Calculated properties

amorphous Ga-Zn oxide (Ga:Zn = 2:1), O atom (bonded to 1 Ga and 2 Zn; 2.25 Å from the defect) at an O vacancy holding one H (charge -1; as H on metal; the missing O was bonded to 2 Ga and 1 Zn; nearest metals Ga at 1.4 Å, Zn at 1.5 Å, Ga at 2.1 Å, Zn at 3.1 Å and Ga at 3.3 Å) by LAK on r²SCAN geometries (remark: such values missed their lab check; a learned potential made the glass; metals trap two of the electrons, and in HSE06 such forms are almost never as stable as charge +1) -> quadrupole coupling C_Q of ¹⁷O 4.27 MHz
gas-phase bond fission of SiFBrI2 yielding SiBrI2 + F by ωB97M-V//ωB97X-D3(BJ) (remark: not checked against measurements) -> bond dissociation energy at 0 K 6.26 eV
gas-phase electron-impact dissociative ionization ZnCl2(PH3) + e⁻ → Cl⁺ + ZnCl(PH3) + 2e⁻ by r²SCAN-D4//ωB97X-D3(BJ) (remark: not checked against measurements) -> thermochemical threshold energy at 0 K 17.53 eV
aqueous oxidation of the Ge-Ge bond of GeH(GeH3)(SiH3)-GeH3 (a cluster model of SiGe) by HO2⁻, etchant conc. 1 M, single-step oxidation, 3 added explicit H₂O by ωB97M-V/SMD//B3LYP-D4 (remark: this method missed its lab check) -> electronic energy of the reactant complex relative to the separated reactants -28.6 kJ/mol, electronic energy of the product complex relative to the separated reactants -368.1 kJ/mol
amorphous SiO2 with 4.1 OH per nm², pyrrole adsorbed, 1.45 nm² cell by transition-state theory on optB88-vdW//r²SCAN+rVV10 (remark: not checked against measurements; one patch of a glass that a learned potential made; the reference surface relaxed to a lower form; the slab has a lower form) -> Arrhenius activation energy of molecular desorption (250 °C) 0.92 eV, log10 of the rate constant of molecular desorption in s⁻¹ (150 °C) 5.2, log10 of the rate constant of molecular desorption in s⁻¹ (250 °C) 7.4, log10 of the rate constant of molecular desorption in s⁻¹ (350 °C) 8.8, log10 of the rate constant of molecular desorption in s⁻¹ (450 °C) 9.8
Si0.5Ge0.5(100)-(2×1), with one H on each dimer atom, then modified (added HCl: 4.9 per nm²), recoil ejection of Cl from the surface, kick along the outward normal to the Cl atom, which has 1 Cl-Si bond to the surface and is outermost, 1.22 nm² cell at 0 K, one trajectory after a recoil of 4.294 eV by r²SCAN molecular dynamics -> magnetic moment within the Cl's atomic spheres (at 10.64 fs) 0.00 μB, magnetic moment within the Cl's atomic spheres (at 23.37 fs) 0.00 μB, magnetic moment within the Cl's atomic spheres (at 38.77 fs) 0.00 μB, magnetic moment within the Cl's atomic spheres (at 80.57 fs) 0.07 μB, magnetic moment within the Cl's atomic spheres (at 131.17 fs) 0.08 μB
gas-phase reaction V(OtBu)4 → V(OtBu)3 + OtBu by a collision-limit estimate on ωB97M(2)//PBE0-D3(BJ) (remark: not checked against measurements) -> log10 of an upper bound on the high-pressure rate constant in s⁻¹ (200 °C) -19.3, log10 of an upper bound on the high-pressure rate constant in s⁻¹ (300 °C) -12.0, log10 of an upper bound on the high-pressure rate constant in s⁻¹ (400 °C) -6.9
GaN, Mo interstitial, N↑ − N↓ equivalent to 2 μB at q = +4 and 3 μB at q = +3, higher-lying local minimum at q = +4 by HISS (remark: an unsure charge correction; this method missed its lab check) -> transition level above valence band (+4/+3) 0.51 eV, transition level below conduction band (+4/+3) 3.54 eV
cassiterite (SnO2), Ca at the Sn position, charge -2, atom: O with 2 Sn at 1.97 to 1.99 Å and 1 Ca at 2.25 Å, 2.2 Å from the defect by HSE06 ΔSCF on r²SCAN geometries (remark: such values missed their lab check) -> core-level O 1s binding-energy shift (relative to the perfect crystal) -1.64 eV
aqueous cleavage of the Ti-N bond of Ti(NH2)3-NHTi(NH2)3 (a cluster model of a nitrogen-rich nitride of Ti) by OH⁻, 3 additional explicit water molecules, 1 M etchant, hydrolysis by ωB97M-V/SMD//B3LYP-D4 (remark: this method missed its lab check; the change with temperature is unreliable; the metal has fewer neighbors than in many solids, so may react far more easily than its film; the metal may hold too few waters; ωB97M-V's barriers on metals are below measured ones; forms with a further bridge, which can be much lower, were left out) -> Gibbs energy barrier at 80 °C (largest rise from the reactants or any minimum reached first) 32.3 kJ/mol, log10 of the Eyring rate per bond in s⁻¹ (80 °C, 1 mol/L of etchant) 8.1
bare W(110) surface, Si atom (in C6H15NSi; bonded to 2 H and N, and to 3 W of the surface) of reacted SiH3(NiPr2) (split into C6H16NSi (on W) and H (on W)), adsorbed at an areal density of 0.88/nm² by r²SCAN+rVV10 (remark: other products may be lower) -> shortest bond length Si-H 1.49 Å, longest bond length Si-H 1.71 Å, bond length Si-N 1.85 Å, shortest bond length Si-W (to the surface) 2.53 Å, longest bond length Si-W (to the surface) 2.76 Å, height above the adsorbate-free surface's top heavy atom 2.0 Å
GaP, Zn at the Ga position, 1E20 defects/cc, defect charge -1, free-carrier scattering off by PBEsol (partly with r²SCAN force constants) + T-matrix and Boltzmann transport (remark: the same calculation in r2SCAN missed its lab check on dopants that give free carriers) -> lattice thermal conductivity at 300 K (with only the defect's mass change) 96.2 W/(m K)
the gas-phase dissociative ionization e⁻ + V(O)H3 → V(O)H2⁺ (rearranged) + H + 2 e⁻ by r²SCAN-D4//ωB97X-D3(BJ) (remark: not checked against measurements) -> thermochemical threshold energy at 0 K 9.94 eV
clean p(2×2)-reconstructed Si(100) surface with asymmetric dimers, band of the Hf-Cl stretch of Cl bonded to Hf (the higher in wavenumber of 2 such; one mode per cell) at the reacting site after the step HfCl4 → HfCl3* + Cl*, computational cell 1.2 nm² in area by r²SCAN+rVV10 (remark: not checked against measurements; this method's intensities are noisy on Si and Ge, and weak ones by twofold or more; the product may have lower forms) -> infrared intensity (per cell, field normal to the surface) 19 km/mol
the gas-phase dissociative electron attachment e⁻ + Sc(vinyl)Cl2 → Sc(vinyl)Cl⁻ + Cl by B2GP-PLYP-D3(BJ)//ωB97X-D3(BJ) (remark: not checked against measurements) -> thermochemical threshold energy at 0 K 4.41 eV
gas-phase reaction Ti(NMe2)3(OMe) → TiH(NMe2)3 + HCHO by PBE0-D3(BJ) -> magnitude of the transition state's imaginary frequency 122 cm-1, C-H distance in the transition state (breaking bond) 1.956 Å, Ti-O distance in the transition state (breaking bond) 2.972 Å, Ti-H distance in the transition state (forming bond) 1.780 Å